DFT results

CCSD(T)//ωB97X-D3(BJ) run on gas-phase dissociative ionization e⁻ + CuMe2 → CuMe + CH3⁺ + 2 e⁻ (remark: not checked against measurements) finished: thermochemical threshold Eth(0 K) = 10.91 eV